Compound	System	Theory	Result
B1 BaO	temperature: 600	Boltzmann equation in the hybrid HSE06	mean relative phonon linewidth at 600 K (BTE, HSE06) 28.21 %
huntite-type LaFe3(BO3)4	temperature: 600	Boltzmann equation in the hybrid HSE06	mean relative phonon linewidth at 600 K (BTE, HSE06) 4.52 %; relative coherence contribution to the lattice thermal conductivity at 600 K (BTE, HSE06) 36.85 %